With PET-OMat-S (machine-learned potential), we obtain for a neutral Ti vacancy (next to 4 Co, 4 Ru and 6 Ti) in Ti3MoRuCo (P4mm) (24-atom cell, from the pure elements) a defect formation enthalpy ΔHf of 3.5 eV.

Calculations on the (110) face of Ti4AgZn (P4/mmm) (8.3 Å film) with PBEsol yield a surface formation energy of 2.1 J/m².

With r2SCAN, we obtain for Ag4Au5Cu6 (R3) a density of states within about 0.4 eV of the Fermi energy of 0.290 states/eV per atom.

Calculations on ordered Mg0.75Zn0.25Pt (Fmmm) with PBEsol yield a density of states within about 0.4 eV of the Fermi energy of 0.227 states/eV per atom.

Calculations on CaS2 (Immm) with HISS yield an arithmetic mean of the Voigt and Reuss shear moduli of 15.94 GPa, a modulus of elasticity (Hill average) of 43.21 GPa, a Voigt-Reuss-Hill Poisson ratio ν_VRH of 0.356, an aggregate compressional wave velocity VP of 5.375 km s⁻¹, a transverse elastic wave velocity in the polycrystal of 2.543 km s⁻¹ and a θD from the mean sound velocity of 297.8 K.

Calculations on a neutral Ga vacancy (site 5 of 5) in Ga5N4As (R3m) (30-atom cell) with LDA yield a density of states within about 0.4 eV of the Fermi energy of 0.177 states/eV per atom.

Calculations on a Mn atom occupying a Cr lattice site in CrPt2Pd (P4/mmm) (1 in 8) with r2SCAN yield a substitution energy E_sub of -0.7 eV.

Calculations on the (110) face of Fe3Co2Ni3 (P4mm) (6.9 Å film) with PBEsol yield a net magnetization of 1.7 μB/atom.

With MACE-MPA-0 (machine-learned potential), we obtain for a neutral Pt vacancy (next to 4 Fe, 4 Ni and 4 Pt) in Fe2CoPt3Ni2 (Pmmm) (32-atom cell, from the pure elements) a defect formation enthalpy ΔHf of 1.7 eV.

Calculations on Heusler TiPd2Al (Fm-3m) with optB86b-vdW (remark: doubtful: it includes the strain energy of another functional's geometry) yield a ΔEf of -0.8 eV per atom.

With r2SCAN+D3(BJ), we obtain for Zr2NbSnS6Te2 (Cm) a mean interatomic distance between tin and its 6 nearest neighbouring atoms of 2.629 Å and a mean interatomic distance between niobium and its 6 nearest neighbouring atoms of 2.499 Å.

With r2SCAN, we obtain for Ir substituting for Co in Ti2Rh2CoCuAl2 (P-4m2) (1 in 4) a substitution energy E_sub of -1.1 eV.

Calculations on I substituting for Se (site 2 of 3) in Mg2CdSe3 (Cc) (1 in 18) with HSE06 yield a computed largest energy gap near the Fermi level of 2.662 eV and a computed E_LUMO − E_HOMO of 0.000 eV.

Calculations on the (11-20) face of Hf3O (P6322) (8.3 Å film) with HSE06 yield an electron work function of 3.4 eV.

With HISS, we obtain for the (11-20) face of SrPdAs (P63/mmc) (4.2 Å film) (remark: doubtful) a computed Eg^dir of 0.270 eV.

With HSE03, we obtain for a Se atom occupying a Te lattice site (next to 3 Ca and 3 La) in CaLa3Te4 (P63/mmc) (3.12% Se) a density of states within about 0.4 eV of the Fermi energy of 0.483 states/eV per atom.

With rev-vdW-DF2, we obtain for Ta3W5 (Im-3m) a computed energy gap of 0.0 eV.

With GAM, we obtain for the (110) face of Au2Al (Cmc21) (9.6 Å film) an electron work function of 4.4 eV.

Calculations on a (001)-oriented film of Mg4PdBi (about 10 Å thick (on the ordered crystal's own axes), with In for the outermost Mg) with MS1 yield an electron work function of 3.8 eV.

Calculations on the (100) surface of Mg2Sn2GeO8 (C2/m) (5.0 Å film) with HISS (remark: doubtful: it includes the strain energy of another functional's geometry) yield a surface formation energy of 0.6 J/m².

Calculations on the (110) face of HfNbMn2 (P4/mmm) (8.7 Å film) with LDA yield an electron work function of 4.7 eV.

With AM05, we obtain for a Ge atom occupying an In lattice site in Y6PtIn2 (P-62m) (1 in 6) a density of states within about 0.4 eV of the Fermi energy of 1.334 states/eV per atom.

With LDA, we obtain for the (010) face of Ca2Cu2Sn (C2/c) (5.6 Å film) a density of states within about 0.4 eV of the Fermi energy of 0.588 states/eV per atom.

With HSE06, we obtain for a (100)-oriented film of HfCuSi2 (about 7 Å thick, with Ag for the outermost Cu) a computed energy gap of 0.0 eV.